First-principles data

## cubic ZrH3 (No. 223), at: M
a learned potential, harmonic, on a structure that the potential relaxed and DFT didn't results
lowest zone-center optical phonon frequency (MLIP, imaginary shown as negative): 210 cm^-1
highest zone-centre mode wavenumber from an ML force field neglecting LO/TO splitting: 1383 cm^-1
lowest vibrational wavenumber among modes that double the unit cell (machine-learned force field, negative when imaginary): -31 cm^-1
largest imaginary phonon frequency from a machine-learning potential (given as negative, 0 if none): -31 cm^-1
MLIP maximum phonon frequency: 1383 cm^-1
softest M-point phonon frequency from a machine-learned force field (MLFF, imaginary given as negative): -31 cm^-1

## orthorhombic ScOsH3 (No. 63), element: H
PET-OMat, harmonic (on a structure that the potential relaxed and DFT didn't) results
lowest zone-center optical phonon frequency (MLIP, imaginary shown as negative): 115 cm^-1
highest zone-centre mode wavenumber from an ML force field neglecting LO/TO splitting: 1800 cm^-1
lowest vibrational wavenumber among modes that double the unit cell (machine-learned force field, negative when imaginary): 58 cm^-1
largest imaginary phonon frequency from a machine-learning potential (given as negative, 0 if none): 0 cm^-1
MLIP maximum phonon frequency: 1849 cm^-1
⟨ω_ph⟩ (ML potential): 692 cm^-1

## orthorhombic ZrCoH3 (No. 63), element: H
a learned potential, harmonic, on a structure that the potential relaxed and DFT didn't results
lowest zone-center optical phonon frequency (MLIP, imaginary shown as negative): 147 cm^-1
highest zone-centre mode wavenumber from an ML force field neglecting LO/TO splitting: 1493 cm^-1
lowest vibrational wavenumber among modes that double the unit cell (machine-learned force field, negative when imaginary): 90 cm^-1
largest imaginary phonon frequency from a machine-learning potential (given as negative, 0 if none): 0 cm^-1
MLIP maximum phonon frequency: 1502 cm^-1
⟨ω_ph⟩ (ML potential): 757 cm^-1

## rhombohedral CsGe3NbO9 (No. 155)
a learned potential, harmonic, on a structure that the potential relaxed and DFT didn't results
lowest zone-center optical phonon frequency (MLIP, imaginary shown as negative): -66 cm^-1
highest zone-centre mode wavenumber from an ML force field neglecting LO/TO splitting: 988 cm^-1
lowest vibrational wavenumber among modes that double the unit cell (machine-learned force field, negative when imaginary): -51 cm^-1
largest imaginary phonon frequency from a machine-learning potential (given as negative, 0 if none): -66 cm^-1
MLIP maximum phonon frequency: 1009 cm^-1

## trigonal Li2Si3B2O10 (No. 152)
a learned potential, harmonic, on a structure that the potential relaxed and DFT didn't results
lowest zone-center optical phonon frequency (MLIP, imaginary shown as negative): 48 cm^-1
highest zone-centre mode wavenumber from an ML force field neglecting LO/TO splitting: 1247 cm^-1
lowest vibrational wavenumber among modes that double the unit cell (machine-learned force field, negative when imaginary): 31 cm^-1
largest imaginary phonon frequency from a machine-learning potential (given as negative, 0 if none): 0 cm^-1
MLIP maximum phonon frequency: 1256 cm^-1
⟨ω_ph⟩ (ML potential): 591 cm^-1

## perovskite LiNiH3
a learned potential, harmonic, on a structure that the potential relaxed and DFT didn't results
lowest zone-center optical phonon frequency (MLIP, imaginary shown as negative): 228 cm^-1
highest zone-centre mode wavenumber from an ML force field neglecting LO/TO splitting: 1816 cm^-1
lowest vibrational wavenumber among modes that double the unit cell (machine-learned force field, negative when imaginary): 138 cm^-1
largest imaginary phonon frequency from a machine-learning potential (given as negative, 0 if none): 0 cm^-1
MLIP maximum phonon frequency: 1860 cm^-1
⟨ω_ph⟩ (ML potential): 710 cm^-1

## Ag2HgF4 (Pbam)
a learned potential, harmonic, on a structure that the potential relaxed and DFT didn't results
lowest zone-center optical phonon frequency (MLIP, imaginary shown as negative): 38 cm^-1
highest zone-centre mode wavenumber from an ML force field neglecting LO/TO splitting: 394 cm^-1
lowest vibrational wavenumber among modes that double the unit cell (machine-learned force field, negative when imaginary): 9 cm^-1
largest imaginary phonon frequency from a machine-learning potential (given as negative, 0 if none): 0 cm^-1
MLIP maximum phonon frequency: 398 cm^-1
⟨ω_ph⟩ (ML potential): 164 cm^-1

## CsNaLi3Cl5 (Pm)
a learned potential, harmonic, on a structure that the potential relaxed and DFT didn't results
lowest zone-center optical phonon frequency (MLIP, imaginary shown as negative): 48 cm^-1
highest zone-centre mode wavenumber from an ML force field neglecting LO/TO splitting: 424 cm^-1
lowest vibrational wavenumber among modes that double the unit cell (machine-learned force field, negative when imaginary): 24 cm^-1
largest imaginary phonon frequency from a machine-learning potential (given as negative, 0 if none): 0 cm^-1
MLIP maximum phonon frequency: 460 cm^-1
⟨ω_ph⟩ (ML potential): 182 cm^-1

## orthorhombic La2SnSe4 (No. 24)
a learned potential, harmonic, on a structure that the potential relaxed and DFT didn't results
lowest zone-center optical phonon frequency (MLIP, imaginary shown as negative): 22 cm^-1
highest zone-centre mode wavenumber from an ML force field neglecting LO/TO splitting: 179 cm^-1
lowest vibrational wavenumber among modes that double the unit cell (machine-learned force field, negative when imaginary): 5 cm^-1
largest imaginary phonon frequency from a machine-learning potential (given as negative, 0 if none): 0 cm^-1
MLIP maximum phonon frequency: 206 cm^-1
⟨ω_ph⟩ (ML potential): 113 cm^-1

## tetragonal K3BaHTe2 (No. 107), element: Ba
PET-MAD, harmonic (on a structure that the potential relaxed and DFT didn't) results
lowest zone-center optical phonon frequency (MLIP, imaginary shown as negative): 49 cm^-1
highest zone-centre mode wavenumber from an ML force field neglecting LO/TO splitting: 717 cm^-1
lowest vibrational wavenumber among modes that double the unit cell (machine-learned force field, negative when imaginary): 30 cm^-1
largest imaginary phonon frequency from a machine-learning potential (given as negative, 0 if none): 0 cm^-1
MLIP maximum phonon frequency: 782 cm^-1
⟨ω_ph⟩ (ML potential): 180 cm^-1

## PbLaLuS4 (Pnma), element: Pb
a learned potential, harmonic, on a structure that the potential relaxed and DFT didn't results
lowest zone-center optical phonon frequency (MLIP, imaginary shown as negative): 33 cm^-1
highest zone-centre mode wavenumber from an ML force field neglecting LO/TO splitting: 328 cm^-1
lowest vibrational wavenumber among modes that double the unit cell (machine-learned force field, negative when imaginary): 20 cm^-1
MLIP maximum phonon frequency: 336 cm^-1
⟨ω_ph⟩ (ML potential): 166 cm^-1
edge ratio ν_high/ν_low of the lowest-lying vibrational band gap predicted by an ML potential (1 for a gapless spectrum): 1

## monoclinic Na3LiS2O8 (No. 12)
a learned potential, harmonic, on a structure that the potential relaxed and DFT didn't results
lowest zone-center optical phonon frequency (MLIP, imaginary shown as negative): 34 cm^-1
highest zone-centre mode wavenumber from an ML force field neglecting LO/TO splitting: 1237 cm^-1
lowest vibrational wavenumber among modes that double the unit cell (machine-learned force field, negative when imaginary): -26 cm^-1
largest imaginary phonon frequency from a machine-learning potential (given as negative, 0 if none): -26 cm^-1
MLIP maximum phonon frequency: 1272 cm^-1

## tetragonal NaPd2BiAs (No. 107), element: Na
PET-MAD, harmonic, on a structure that the potential relaxed and DFT didn't results
lowest zone-center optical phonon frequency (MLIP, imaginary shown as negative): 25 cm^-1
highest zone-centre mode wavenumber from an ML force field neglecting LO/TO splitting: 206 cm^-1
lowest vibrational wavenumber among modes that double the unit cell (machine-learned force field, negative when imaginary): -19 cm^-1
largest imaginary phonon frequency from a machine-learning potential (given as negative, 0 if none): -19 cm^-1
MLIP maximum phonon frequency: 206 cm^-1

## TcAl (Pm-3m)
a learned potential, harmonic, on a structure that the potential relaxed and DFT didn't results
lowest zone-center optical phonon frequency (MLIP, imaginary shown as negative): 332 cm^-1
highest zone-centre mode wavenumber from an ML force field neglecting LO/TO splitting: 332 cm^-1
lowest vibrational wavenumber among modes that double the unit cell (machine-learned force field, negative when imaginary): -100 cm^-1
largest imaginary phonon frequency from a machine-learning potential (given as negative, 0 if none): -100 cm^-1
MLIP maximum phonon frequency: 346 cm^-1

## tetragonal Na3RhSi (No. 129)
a learned potential, harmonic, on a structure that the potential relaxed and DFT didn't results
lowest zone-center optical phonon frequency (MLIP, imaginary shown as negative): 45 cm^-1
highest zone-centre mode wavenumber from an ML force field neglecting LO/TO splitting: 348 cm^-1
lowest vibrational wavenumber among modes that double the unit cell (machine-learned force field, negative when imaginary): 14 cm^-1
largest imaginary phonon frequency from a machine-learning potential (given as negative, 0 if none): 0 cm^-1
MLIP maximum phonon frequency: 379 cm^-1
⟨ω_ph⟩ (ML potential): 166 cm^-1

## cubic Mg2RhH6 (No. 225)
PET-MAD, harmonic (on a structure that the potential relaxed and DFT didn't) results
lowest zone-center optical phonon frequency (MLIP, imaginary shown as negative): 110 cm^-1
highest zone-centre mode wavenumber from an ML force field neglecting LO/TO splitting: 1770 cm^-1
lowest vibrational wavenumber among modes that double the unit cell (machine-learned force field, negative when imaginary): -133 cm^-1
largest imaginary phonon frequency from a machine-learning potential (given as negative, 0 if none): -133 cm^-1
MLIP maximum phonon frequency: 1834 cm^-1